Calculated properties

With r2SCAN, we obtain for rock-salt AlN a strongest infrared line of 466 cm-1, a strongest infrared line's intensity of 2793 km/mol, a total infrared intensity of 2793 km/mol and a highest polar longitudinal frequency of 904 cm-1. In the lab, AlN (wurtzite, P63mc) shows a zone-centre LO phonon of 910 cm⁻¹ (polar optical phonon).

With r2SCAN, we obtain for CaAlPO [Pmc21] a strongest infrared line of 417 cm-1, a strongest infrared line's intensity of 898 km/mol, a total infrared intensity of 2855 km/mol and a highest polar longitudinal frequency of 725 cm-1.

With r2SCAN, we obtain for monoclinic Li2AlO(BO3) [P21/c] a strongest infrared line of 1375 cm-1, a strongest infrared line's intensity of 932 km/mol, a total infrared intensity of 5046 km/mol and a highest polar longitudinal frequency of 1473 cm-1.

Calculations on monoclinic GeP with r²SCAN+rVV10 and r²SCAN yield a strongest infrared line of 359 cm-1, a strongest infrared line's intensity of 94.5 km/mol, a total infrared intensity of 259 km/mol and a highest polar longitudinal frequency of 384 cm-1.

With r²SCAN+rVV10 and r²SCAN, we obtain for monoclinic C3H3KO3 [P21/c] a strongest infrared line of 1635 cm-1, a strongest infrared line's intensity of 855 km/mol, a total infrared intensity of 2117 km/mol and a highest polar longitudinal frequency of 3134 cm-1.

With r2SCAN, we obtain for Sr2Cu2SeSF2 [P4mm] a strongest infrared line of 238 cm-1, a strongest infrared line's intensity of 535 km/mol, a total infrared intensity of 1981 km/mol and a highest polar longitudinal frequency of 391 cm-1.

Calculations on tetragonal Ag4HfSe4 [I-42m] with r²SCAN+rVV10 and r²SCAN yield a strongest infrared line of 241 cm-1, a strongest infrared line's intensity of 288 km/mol, a total infrared intensity of 590 km/mol and a highest polar longitudinal frequency of 251 cm-1.

With r²SCAN+rVV10 and r²SCAN, we obtain for monoclinic AgInSeS [Cc] a strongest infrared line of 311 cm-1, a strongest infrared line's intensity of 194 km/mol, a total infrared intensity of 859 km/mol and a highest polar longitudinal frequency of 336 cm-1.

With r2SCAN, we obtain for fluorite ZrO2 a strongest infrared line of 243 cm-1, a strongest infrared line's intensity of 3987 km/mol, a total infrared intensity of 3987 km/mol and a highest polar longitudinal frequency of 665 cm-1. Experimentally, it has a zone-centre LO phonon of 680 cm⁻¹ (fluorite).

With r²SCAN and HSE06, we obtain for tetragonal Ba2V2OSe2F2 [I4/mmm] a strongest infrared line of 428 cm-1, a strongest infrared line's intensity of 1357 km/mol, a total infrared intensity of 3143 km/mol and a highest polar longitudinal frequency of 479 cm-1.

With r2SCAN, we obtain for rhombohedral Sr2Zr7O16 [R-3] a strongest infrared line of 348 cm-1, a strongest infrared line's intensity of 5286 km/mol, a total infrared intensity of 29584 km/mol and a highest polar longitudinal frequency of 731 cm-1.

Calculations on monoclinic BaIr4S8 [C2/m] with r2SCAN yield a strongest infrared line of 245 cm-1, a strongest infrared line's intensity of 289 km/mol, a total infrared intensity of 1582 km/mol and a highest polar longitudinal frequency of 452 cm-1.